crystal & symmetry & system & method & remark & result \\
\hline
NaAg3HfS4 & No. 215 & sheared by +2.25% between the [001] and [110] axes & GGA-PBEsol & - & strain energy E_s 0.380 meV atom⁻¹; shear stress component 0.224 GPa \\
ordered Mg0.5Cd0.5At2 & No. 88 & - & r2SCAN+D4 & - & effective mass of electrons 0.20 mₑ \\
LaAu2Al & R-3m & - & LDA & - & DOS within ~0.2 eV of E_F 0.800 states/eV per atom; average v_F 4.463 10⁵ m/s \\
TaMo5Ir2 & No. 115 & - & MACE-MPA-0 (machine-learned potential) & - & atomic volume 15.6 A^3/atom \\
Mg2GeSe4 & No. 121 & - & r²SCAN & doubtful & hole conductivity effective mass (directional harmonic mean) 1.376 mₑ \\
CsRb2MgBr5 & No. 71 & - & PET-MAD-S 1.6+D3(BJ) (machine-learned potential) & - & heat of formation -2.11 eV/atom \\
Al2TaNbO8 & No. 71 & - & r²SCAN & - & mean bond length at the Ta site for 6-fold coordination 1.978 angstrom \\
Ga7NP3As3 & R3m & - & HISS & - & atomic volume 19.7 A^3/atom \\